{"compound": "CaMgTe2", "space_group": "P3m1", "method": "PBEsol", "ε(0)": 7}
{"compound": "B1 LiF", "system": "+1.6% uniaxial strain along [001]", "method": "PBEsol", "ε(0)": 10, "measured": "unstrained LiF (NaCl structure, Fm-3m): static permittivity = 9.27"}